Simulation summary

TbCrO4 (I41/amd) by hybrid DFT (HSE06) → electronic permittivity 4.02, lowest optical vibration at Γ 101 cm⁻¹, highest vibration at Γ, with the longitudinal shift 962 cm⁻¹, static birefringence 1.21, lowest polar vibration 112 cm⁻¹
CuNiV4O12 (P-1) by HSE06, on the structure from r2SCAN+U → electronic permittivity 5.02
InSI (I4₁/a) by hybrid DFT (HSE06) → electronic permittivity 3.59, lowest optical vibration at Γ 8 cm⁻¹, highest vibration at Γ, with the longitudinal shift 327 cm⁻¹
aeschynite-type CaTa₂O₆ by r2SCANh → electronic permittivity 4.33, lowest optical vibration at Γ 49 cm⁻¹, highest vibration at Γ, with the longitudinal shift 921 cm⁻¹